Calculated properties

rhombohedral YZn₃InO₆ (#160) by GGA-PBEsol -> calculated smallest direct gap 0.803 eV
monoclinic ordered Hf₀.₅Ti₀.₅O₂ (#12) by vdW-DF3-opt2 -> calculated smallest direct gap 3.031 eV
monoclinic K₂CaMg₂Te₄ (#12) by HSE -> calculated smallest direct gap 2.789 eV
rhombohedral Li₃AgCl₄ (#160), +1% isotropic strain within the (0001) plane by HSE -> calculated smallest direct gap 4.216 eV
orthorhombic Mg₃Hf₂TiIr₃Al₃ (#44), +1.5% isotropic strain within the (001) plane by DD-PBE0 -> calculated smallest direct gap 1.501 eV
Th3Te3H3IBr2 (Cm), on the lattice of Th3Se3H3IBr2 by HSE06+D3(BJ) -> calculated smallest direct gap 2.704 eV
Pb2O3 (P21/c) by LAK -> calculated smallest direct gap 1.595 eV
orthorhombic ordered BaMgSe₀.₅S₁.₅ (#25) by WC -> calculated smallest direct gap 2.051 eV